Simulation summary

GdGe2Ir (Immm) by DFT (r2SCAN) → elastic shear modulus 61 GPa, Young modulus 159 GPa
Ho2O2S (P-3m1) by r²SCAN+rVV10 → heat of formation -3.61 eV/atom